{"compound": "orthorhombic GaVO₄", "space_group": "Cmcm, no. 63", "system": "uniaxial [100] strain of -0.75%", "method": "DFT (r2SCAN)", "energy relative to the unstrained cell [meV/atom]": 0.459, "uniaxial stress, positive in tension [GPa]": -1.602}